Simulation summary

In2Ga3AlN6 (indium gallium aluminum nitride) (Pm), neutral Ga monovacancy (VGa) (site 2 of 3), 24-atom host supercell, chemical potentials taken from the elemental phases by DFT (PBE) -> E_f 6.5 eV
CSi5 (C2/m) by DFT (PBE) -> lattice parameter a 6.204 Å, lattice constant b 10.93 Å, cell length c 6.149 Å, conventional unit-cell parameter β 108.3 deg
rhombohedral perovskite LAO, Sr-on-La substitution (SrLa), 25% Sr-doped by DFT (r2SCAN) -> lattice parameter a 5.356 Å, cell length c 13.12 Å, average bond length at the dopant site (12 nearest neighbors) 2.694 Å, per-atom volume change ΔV/V_0 -0.090 %
(11-20)-oriented strontium disilicide surface (R-3m), film 9.7 angstroms in thickness by DFT (PBE) -> WF 3.3 eV
rock-salt RbH (Fm-3m), (110) surface, 8.4 Å film by r²SCAN+rVV10 (remark: doubtful: it includes the strain energy of another functional's geometry) -> surface energy σ 0.3 J/m²
wurtzite GaAs (P63mc) by HSE06@PBE -> computed VBM–CBM gap 1.2 eV [experiment: GaAs (phase not stated): band gap = 1.4 eV (direct, absorption edge)]
WMo intermetallic (Imma) by PET-OMat-S (machine-learned potential) -> formation energy 0.0 eV atom⁻¹
(11-20)-oriented aluminum oxide surface (R3m), film 9.0 angstroms in thickness by SCAN -> IP 7.0 eV
Ni3Cu2Ag3Sn4 intermetallic (P2/m) by MACE-MPA-0 (machine-learned potential) -> formation energy 0.0 eV atom⁻¹
Mg4Ge2SnSiN8 (P1) by PET-OMAD-S (machine-learned potential) -> mean atomic volume 12 Å³/atom
GeSi2N4 (Imma), neutral Ge monovacancy (VGe), 56 atoms per supercell by r²SCAN+D3(BJ) -> net spin magnetic moment per cell 4 μ_B, largest local spin magnetic moment μ_spin 0.506 μ_B
(11-20)-oriented BiTlSeTe surface (R3m), film 8.7 angstroms in thickness by PBE+D3(BJ) -> CBM depth below vacuum 3.7 eV